Calculated properties

tetragonal Mg<sub>4</sub>AlSn in P4/mmm, neutral H interstitial defect, 24-atom supercell, elemental reference states by PBEsol → formation enthalpy 0.0 eV
Ca2RuIr3Si4 in P-4m2, Y substituting for Ca, 1 in 8 by r2SCAN+SOC → energy of substitution -0.9 eV
orthorhombic LaMn<sub>2</sub>SiN(100) surface in Cmcm, 3.8-Å-thick slab by PBEsol (remark: not the ground state) → average nearest-neighbour interatomic distance 2.017 Å, slab thickness between the outermost nuclei 2.280 Å, minimum atomic pair distance r<sub>min</sub> 1.775 Å
Ti2Ni3Cu3 in R32 by PBEsol → DOS near E<sub>F</sub> (about ±0.2 eV) 0.488 states/eV per atom, modulus of rigidity (Hill average) 58.68 GPa, Young's modulus E in the Hill approximation 159.0 GPa, elastic stiffness constant C<sub>11</sub> 260.9 GPa, elastic stiffness constant C<sub>12</sub> 134.9 GPa, elastic stiffness constant C<sub>13</sub> 145.7 GPa
trigonal Ga<sub>6</sub>AsN<sub>5</sub> in P31m by PBEsol → bulk modulus B<sub>0</sub> 154 GPa
AuZn5 in P21/m, (001) surface, 11.3 Å film by HSEsol (remark: doubtful) → DOS near E<sub>F</sub> (about ±0.2 eV) 0.236 states/eV per atom
monoclinic CoAg<sub>2</sub>CuSn<sub>4</sub> in P2/m, neutral Co antisite on the Sn site (6-fold site), 32-atom supercell, elemental reference states by r²SCAN → formation enthalpy 1.4 eV
alpha-GeSe, substitutional Br on the Se site, substitution level 1/16 by rVV10 (remark: doubtful) → energy of substitution 0.1 eV
monoclinic NaSbS<sub>2</sub>(001) surface in C2/c, 14.2-Å-thick slab by r²SCAN → electron affinity χ 3.9 eV
D019 Ti3In in P63/mmc, Na substituting for Ti, 1 in 18 by PBEsol → DOS near E<sub>F</sub> (about ±0.4 eV) 1.270 states/eV per atom
rhombohedral TaNi<sub>3</sub>(0001) surface in R-3m, 6.4-Å-thick slab by PET-OMat-S (machine-learned potential) → surface energy 2.1 J m-2
orthorhombic Pd<sub>3</sub>Cu<sub>2</sub>In(010) surface in Cmmm, 12.3-Å-thick slab by r²SCAN → average nearest-neighbour interatomic distance 2.591 Å, slab thickness between the outermost nuclei 10.65 Å, minimum atomic pair distance r<sub>min</sub> 2.548 Å
orthorhombic Fe<sub>5</sub>PtPdNi<sub>3</sub>(010) surface in Amm2, 3.6-Å-thick slab by r²SCAN (remark: doubtful: it includes the strain energy of another functional's geometry) → surface energy 2.2 J m-2
trigonal PdNi<sub>3</sub>GeSi(11-20) surface in P3m1, 4.0-Å-thick slab by PBEsol → DOS near E<sub>F</sub> (about ±0.2 eV) 0.968 states/eV per atom
cubic CaSiO<sub>3</sub> perovskite, substitutional H on the O site, substitution level 1/24 by SCAN → total spin moment per cell 1 μB, maximum spin magnetic moment on a single atom 0.188 μB
Ru2AlSi in P4/mmm by LDA → DOS near E<sub>F</sub> (about ±0.2 eV) 0.446 states/eV per atom, average Fermi velocity 5.492 10⁵ m/s